optB88-vdW gives the (101̄0) surface of LiYSi (No. 189) (6.0 Å thick film) an E_vac − E_VBM of 3.25 eV. r2SCAN gives theta-Al₂O₃ a calculated direct gap Eg,dir of 5.857 eV. In the lab, Al2O3 (α (corundum), R-3c) shows a band gap of 9.0 eV (approximate value).